Computed values

reaction Al(N(CH3)2)3* → Al(N(CH3)2)2* + N(CH3)2* on Al-terminated RuAl(100) precovered with 1.9 chd per nm², 1.61 nm² cell, chd: 1,3-cyclohexadiene by rev-vdW-DF2 (remark: the layer rearranges into a higher form than its reference, and a lower one may exist) -> Al-N separation at the saddle point for the dissociating bond 3.05 Å, absolute value of the transition-state imaginary frequency, frozen slab 115 cm^-1, Bader charge on the adsorbate in the transition state (net) -0.43 e, ZPE correction to E<sub>a</sub>,fwd -0.03 eV
the reaction Al(CH3CH(CH2)CH3)(iPr-amd)* → Al(CH3CH(CH2)CH3)* + iPr-amd* on Al-terminated NiAl(100), iPr-amd: N,N'-diisopropylacetamidinate by rev-vdW-DF2 (remark: DFT didn't follow the whole path) -> Al-N separation at the saddle point for the dissociating bond 3.12 Å, absolute value of the transition-state imaginary frequency, frozen slab 60 cm^-1, ZPE correction to E<sub>a</sub>,fwd -0.05 eV
reaction Al(dmap)Cl2* → AlCl2* + dmap* on Al/Cu-terminated θ-CuAl2(101), dmap: 1-dimethylamino-2-propoxide by rev-vdW-DF2 -> Al-N separation at the saddle point for the dissociating bond 3.45 Å, absolute value of the transition-state imaginary frequency, frozen slab 48 cm^-1, Bader charge on the adsorbate in the transition state (net) -0.83 e, ZPE correction to E<sub>a</sub>,fwd -0.07 eV
surface reaction Al(N(CH<sub>3</sub>)<sub>2</sub>)2F(ads) → Al(N(CH<sub>3</sub>)<sub>2</sub>)F(ads) + N(CH<sub>3</sub>)<sub>2</sub>(ads) on Ni<sub>2</sub>Al<sub>3</sub>(10-11) with Al termination by rev-vdW-DF2 -> Al-N separation at the saddle point for the dissociating bond 2.88 Å, absolute value of the transition-state imaginary frequency, frozen slab 118 cm^-1, Bader charge on the adsorbate in the transition state (net) -1.36 e, ZPE correction to E<sub>a</sub>,fwd -0.06 eV
reaction AlH3(N(CH3)3)* → AlH3* + N(CH3)3* on Al-terminated γ-TiAl(110) precovered with 17.5 Al per nm², 1.37 nm² cell by rev-vdW-DF2 -> Al-N separation at the saddle point for the dissociating bond 3.35 Å, absolute value of the transition-state imaginary frequency, frozen slab 37 cm^-1, Bader charge on the adsorbate in the transition state (net) -1.20 e, ZPE correction to E<sub>a</sub>,fwd -0.10 eV
dissociation of adsorbed Al(N(CH<sub>3</sub>)<sub>2</sub>)(CH<sub>3</sub>O) into adsorbed Al(CH<sub>3</sub>O) and adsorbed N(CH<sub>3</sub>)<sub>2</sub> on Al-terminated D023-ZrAl<sub>3</sub>(110) by rev-vdW-DF2 -> Al-N separation at the saddle point for the dissociating bond 3.15 Å, absolute value of the transition-state imaginary frequency, frozen slab 130 cm^-1, Bader charge on the adsorbate in the transition state (net) -1.33 e, ZPE correction to E<sub>a</sub>,fwd -0.05 eV